First-principles data

According to r²SCAN+rVV10, an M-phase (P21/c) HfO2 (100) film with 6 layers of metal ions and vacuum on both sides (both in-plane lattice parameters strained by +1.5%, bare faces) (remark: not checked against measurements; the k-mesh can miss a band edge) has an average ionization potential of the two surfaces of 7.56 eV, a mean electron affinity of the two faces of 3.46 eV and a calculated energy band gap (counting any surface states) of 4.10 eV.
According to r²SCAN+rVV10, a free-standing (101) film of 5 cation layers cut from tetragonal (P42/nmc) Hf0.5Zr0.5O2 (indexed on a 3.6 × 3.6 × 5.2 Å cell, Hf and Zr in alternate planes, with 1 HF taken up on each face per 45 Å² cell) (remark: the same calculation in HSE06 missed its lab check; sensitive to the arrangement of H; the k-mesh can miss a band edge) has an IE from the bulk valence band edge (higher-E_vac face) of 7.89 eV and an ionisation energy from the bulk band edge (face with the lower vacuum level) of 7.82 eV.
According to r²SCAN+rVV10, an M-phase (P21/c) ZrO2 (001) film with 6 layers of metal ions and vacuum on both sides (relaxed in-plane lattice parameters, as-cut surface areas, clean surfaces) (remark: not checked against measurements; the film left that phase as it relaxed, and what it became depends on the search; the k-mesh can miss a band edge) has an average ionization potential of the two surfaces of 8.26 eV, a mean electron affinity of the two faces of 3.65 eV and a calculated energy band gap (counting any surface states) of 4.61 eV.
According to r²SCAN+rVV10, a free-standing (110) film of 4 cation layers cut from rutile (P42/mnm) GeO2 (in-plane lattice relaxed, with areas as cut, bare) (remark: the same calculation in HSE06 missed its lab check; the k-mesh can miss a band edge) has an ionisation energy from the bulk band edge (mean of both faces) of 8.59 eV.
According to r²SCAN+rVV10, a self-standing CeO2(100) film of 7 cationic layers derived from the bulk Fm-3m fluorite structure (clean slab) (remark: not checked against measurements; the k-mesh can miss a band edge) has an average ionization potential of the two surfaces of 7.21 eV, a mean electron affinity of the two faces of 5.35 eV and a calculated energy band gap (counting any surface states) of 1.86 eV.
According to r²SCAN+rVV10, a free-standing (100) film of 3 cation layers cut from body-centred tetragonal (P42/mnm) GaN (orientation given in the axes of a 5.5 × 5.5 × 3.2 Å cell, both faces clean) (remark: the same calculation in HSE06 missed its lab check; the k-mesh can miss a band edge) has an ionisation energy from the bulk band edge (mean of both faces) of 5.89 eV.
At the one-shot HSE06 on r²SCAN+rVV10 orbitals and geometries level, a free-standing (001)-cut membrane of rutile-structured SnO2 (P42/mnm) comprising 10 cationic layers (clean slab) (remark: this method missed its lab check; the k-mesh can miss a band edge) shows an ionisation energy from the bulk band edge (mean of both faces) of 7.49 eV.